{"compound": "orthorhombic potassium gallium oxide K5GaO4", "space_group": "Pmmn, orthorhombic", "method": "r²SCAN + SOC", "hole-band spin splitting [meV]": 0.00, "linear-in-k valence-band spin-splitting parameter [eV Å]": 0.00, "conduction-band spin splitting [meV]": 0.00, "conduction-band spin-splitting coefficient α [eV Å]": 0.00}
{"compound": "monoclinic potassium wolframate", "space_group": "C2/m, monoclinic", "method": "r²SCAN + SOC", "hole-band spin splitting [meV]": 0.00, "linear-in-k valence-band spin-splitting parameter [eV Å]": 0.00, "conduction-band spin splitting [meV]": 0.00, "conduction-band spin-splitting coefficient α [eV Å]": 0.00}
{"compound": "C16H15BrN2S2", "space_group": "P-1", "method": "r²SCAN + SOC", "hole-band spin splitting [meV]": 0.00, "linear-in-k valence-band spin-splitting parameter [eV Å]": 0.00, "conduction-band spin splitting [meV]": 0.00, "conduction-band spin-splitting coefficient α [eV Å]": 0.00}
{"compound": "monoclinic Ba3(UO2)2(As2O7)(AsO4)2", "space_group": "C2/c, monoclinic", "method": "r²SCAN + SOC", "hole-band spin splitting [meV]": 0.00, "linear-in-k valence-band spin-splitting parameter [eV Å]": 0.00, "conduction-band spin splitting [meV]": 0.00, "conduction-band spin-splitting coefficient α [eV Å]": 0.00}
{"compound": "triclinic C7H6CuIN4", "space_group": "P-1, triclinic", "method": "r²SCAN + SOC", "hole-band spin splitting [meV]": 0.00, "linear-in-k valence-band spin-splitting parameter [eV Å]": 0.00, "conduction-band spin splitting [meV]": 0.00, "conduction-band spin-splitting coefficient α [eV Å]": 0.00}
{"compound": "LiSeH·H2O", "space_group": "C2/m", "method": "r²SCAN + SOC", "hole-band spin splitting [meV]": 0.00, "linear-in-k valence-band spin-splitting parameter [eV Å]": 0.00, "conduction-band spin splitting [meV]": 0.00, "conduction-band spin-splitting coefficient α [eV Å]": 0.00}
{"compound": "Ba6BiP3", "space_group": "P21/m", "method": "r²SCAN + SOC", "hole-band spin splitting [meV]": 0.00, "linear-in-k valence-band spin-splitting parameter [eV Å]": 0.00, "conduction-band spin splitting [meV]": 0.00, "conduction-band spin-splitting coefficient α [eV Å]": 0.00}
{"compound": "orthorhombic Ag2SnGeSe4", "space_group": "Pmn21, orthorhombic", "method": "r²SCAN + SOC", "hole-band spin splitting [meV]": 7, "linear-in-k valence-band spin-splitting parameter [eV Å]": 0.09, "conduction-band spin splitting [meV]": 34}
{"compound": "orthorhombic bismuth orthoborate", "space_group": "Pna21, orthorhombic", "method": "r²SCAN + SOC", "hole-band spin splitting [meV]": 11, "conduction-band spin splitting [meV]": 600, "conduction-band spin-splitting coefficient α [eV Å]": 1.8}
{"compound": "La4SeS5", "space_group": "Immm", "method": "r²SCAN + SOC", "hole-band spin splitting [meV]": 0.00, "linear-in-k valence-band spin-splitting parameter [eV Å]": 0.00, "conduction-band spin splitting [meV]": 0.00, "conduction-band spin-splitting coefficient α [eV Å]": 0.00}
{"compound": "KBaLaBr6", "space_group": "P-31c", "method": "r²SCAN + SOC", "hole-band spin splitting [meV]": 0.00, "linear-in-k valence-band spin-splitting parameter [eV Å]": 0.00, "conduction-band spin splitting [meV]": 0.00, "conduction-band spin-splitting coefficient α [eV Å]": 0.00}
{"compound": "monoclinic C12H12Br2CdN2", "space_group": "C2/c, monoclinic", "method": "r²SCAN + SOC", "hole-band spin splitting [meV]": 0.00, "linear-in-k valence-band spin-splitting parameter [eV Å]": 0.00, "conduction-band spin splitting [meV]": 0.00, "conduction-band spin-splitting coefficient α [eV Å]": 0.00}
{"compound": "orthorhombic cesium indium oxide CsIn3O5", "space_group": "Pnma, orthorhombic", "method": "r²SCAN + SOC", "hole-band spin splitting [meV]": 0.00, "linear-in-k valence-band spin-splitting parameter [eV Å]": 0.00, "conduction-band spin splitting [meV]": 0.00, "conduction-band spin-splitting coefficient α [eV Å]": 0.00}
{"compound": "Bi4Ti3O12", "space_group": "I4/mmm", "method": "r²SCAN + SOC", "hole-band spin splitting [meV]": 0.00, "linear-in-k valence-band spin-splitting parameter [eV Å]": 0.00, "conduction-band spin splitting [meV]": 0.00, "conduction-band spin-splitting coefficient α [eV Å]": 0.00}
{"compound": "monoclinic lanthanum phosphide LaP7", "space_group": "P21/c, monoclinic", "method": "r²SCAN + SOC", "hole-band spin splitting [meV]": 0.00, "linear-in-k valence-band spin-splitting parameter [eV Å]": 0.00, "conduction-band spin splitting [meV]": 0.00, "conduction-band spin-splitting coefficient α [eV Å]": 0.00}
{"compound": "tetragonal BaHg2O2Cl2", "space_group": "P4/mbm, tetragonal", "method": "r²SCAN + SOC", "hole-band spin splitting [meV]": 0.00, "linear-in-k valence-band spin-splitting parameter [eV Å]": 0.00, "conduction-band spin splitting [meV]": 0.00, "conduction-band spin-splitting coefficient α [eV Å]": 0.00}